1. Ca2InBi6 [C2/m]: r2SCAN+rVV10 electric field gradient Vzz at Ca 0.46 ×10²¹ V/m², asymmetry parameter of the electric field gradient at Ca 0.12, magnitude of e²qQ/h at the Ca site 0.456 MHz, highest ν_NQR(Ca) 0.098 MHz, electric field gradient Vzz at In 5.21 ×10²¹ V/m², asymmetry parameter of the electric field gradient at In 0.72